Calculated properties

Task: estimate the r²SCAN with HSE06's shift result for amorphous Hf53Si25Sr22 oxide (remark: a learned potential made the glass).
Answer: calculated Tauc gap 5.78 eV and refractive index at 633 nm 1.841

Q: What does r²SCAN with HSE06's shift give for melt-quenched amorphous AsSbSe (atomic ratio As:Sb:Se = 25:14:61) (remark: a learned potential made the glass; this method failed a lab check: Tauc gap, between like materials)?
A: The calculated Tauc gap is 1.56 eV.

Task: estimate the r²SCAN with HSE06's shift result for melt-quenched amorphous Al₁₁.₈Hf₁₀.₃Y₉.₉Sr₇.₅O₆₀.₆ (remark: a learned potential made the glass).
Answer: calculated Tauc gap 5.56 eV and refractive index at 633 nm 1.861

Q: What does r²SCAN with HSE06's shift give for melt-quenched amorphous Hf–La–O–N (21.4 at.% Hf, 18.3 at.% La, 40.4 at.% O and 19.9 at.% N) (remark: a learned potential made the glass)?
A: The calculated Tauc gap is 3.40 eV and the refractive index at 633 nm is 2.277.